First-principles data

Task: estimate the TASK result for CdZnAl4O8 (cadmium zinc aluminum oxide) in R3m, #160.
Answer: calculated smallest direct gap 4.333 eV

Q: What does PET-OMAD-S (machine-learned potential) give for VAl intermetallic in P21/m, #11 (remark: without LO-TO splitting)?
A: The highest zone-center phonon frequency is 375 cm-1.

Task: estimate the PBEsol result for CaAlGa3O7 (calcium aluminum gallium oxide) in P1, #1 (-1% uniaxial strain along [010]) (remark: without LO-TO splitting).
Answer: highest zone-center phonon frequency 852 cm-1

Task: estimate the PBEsol result for SnGe (tin germanide) in P63mc, #186.
Answer: volume 28.5 Å³/atom